First-principles data

[r²SCAN] orthorhombic Si4CSn3 in Pmm2: maximum first-shell Si–neighbour separation r_max = 2.555 Å
[r²SCAN] orthorhombic HfTiSi4 in F222, +1.2% biaxial strain in the (001) plane: maximum first-shell Si–neighbour separation r_max = 3.309 Å, ε⊥ (normal to the (001) plane) = -0.388 %
[r²SCAN] ZrNiSi3 in Cmmm, at 3 GPa: maximum first-shell Si–neighbour separation r_max = 2.337 Å, volumetric change = -1.858 %
[r²SCAN] Cu2ZnSiS4 in Pmn21, +4.5% uniaxial strain along [010]: maximum first-shell Si–neighbour separation r_max = 2.156 Å, average Poisson strain = -1.254 %
[r²SCAN] monoclinic In4SiO8 in C2/m, at 8 GPa: maximum first-shell Si–neighbour separation r_max = 1.693 Å, volumetric change = -7.967 %
[HSE06+D3] orthorhombic SiSe2 in Ibam: maximum first-shell Si–neighbour separation r_max = 2.275 Å
[r2SCAN+rVV10] trigonal Sn3Si5C6Ge2 in P3m1, +0.8% biaxial strain in the (0001) plane (remark: doubtful: a label or description may not fit the structure that was computed): maximum first-shell Si–neighbour separation r_max = 2.012 Å
[r²SCAN] orthorhombic Ti2NbVSi4 in Pmmm, -4.5% biaxial strain in the (010) plane: maximum first-shell Si–neighbour separation r_max = 2.932 Å, ε⊥ (normal to the (010) plane) = 4.033 %
[r²SCAN] SnGeCSi5 in P222, -1.5% uniaxial strain along [001]: maximum first-shell Si–neighbour separation r_max = 2.365 Å, average Poisson strain = 0.437 %
[r²SCAN] orthorhombic Co2Ni3Si10 in Immm, +1.2% biaxial strain in the (001) plane: maximum first-shell Si–neighbour separation r_max = 2.738 Å, ε⊥ (normal to the (001) plane) = -0.828 %
[r²SCAN] E-phase TiNiSi, -2% uniaxial strain along [100]: maximum first-shell Si–neighbour separation r_max = 2.619 Å, average Poisson strain = 0.531 %
[r²SCAN] orthorhombic Ru3Al2Si in Cmmm, +1.5% biaxial strain in the (100) plane: maximum first-shell Si–neighbour separation r_max = 2.555 Å, ε⊥ (normal to the (100) plane) = -1.092 %